Calculated properties

- α-cristobalite SiO2(101) with 4.9 single silanols per nm², band of the antisymmetric C-H stretch of CH3 bonded to Hf (2 modes per cell) at the reacting site after the step O-H* + Hf(MeCp)2Me(OMe) → O-Hf(MeCp)2Me* + MeOH, 1.6 nm² cell: GGA-PBEsol (remark: not checked against measurements; the product may have lower forms) IIR per cell (E ⊥ surface) 6.4 km/mol